DFT results

With rMS-RPBEl, we obtain for KNa2P in Pmmn an electron effective mass of 0.15 electron masses. Calculations on OSZn2 in I-42d with DFT-PBEsol yield an electron effective mass of 0.15 electron masses. Calculations on Ca3SbBr2Cl in P4/mmm with MGGAC yield an electron effective mass of 0.44 electron masses. With TASK, we obtain for GaO8V2Y in I-4 (remark: doubtful) an electron effective mass of 3.66 electron masses. With r²SCAN+SOC, we obtain for Ga2In2SSe3 in Pm (remark: doubtful) an electron effective mass of 0.39 electron masses. Calculations on PtS4Sn in P3m1 (superlattice period 1 + 1) with MS-PBEl yield an electron effective mass of 0.56 electron masses. Calculations on ScBiSe3 in P21/m with GLLB-SC yield an electron effective mass of 0.72 electron masses. With r²SCAN+rVV10, we obtain for CdPb4S3Se2 in I4mm an electron effective mass of 0.20 electron masses.